Simulation summary

AlH(CH3)2 adsorbed on the Al-terminated RuAl(100) surface pre-covered by 22.3 Ru nm⁻², periodic surface cell of 1.07 square nanometres by rev-vdW-DF2 (remark: this method missed its lab check on clean surfaces; a bond is so stretched that an adsorbate may be little more than its pieces; the program warned about an electronic state; an adsorbed state may be short-lived; it may split as it lands; the layer is metastable) → adsorbate binding energy (negative = attractive) -4.26 eV, change in adsorption energy relative to the clean surface (positive = weaker binding) -2.26 eV